First-principles data

At the r2SCAN level, ordered Ba0.8Sr0.2F2 (I4/m, No. 87) shows a shear modulus of 26.8 GPa, a Young's modulus of elasticity of 70.5 GPa, a Poisson's coefficient ν of 0.31, a mass per unit volume of 4.81 g cm⁻³, a bulk modulus of elasticity of 63.2 GPa and a universal anisotropy index (5G_V/GR + KV/KR − 6) of 0.00. According to r2SCAN, Ti2CuSn (P4/mmm, No. 123) has an E_f of -0.3 eV per atom.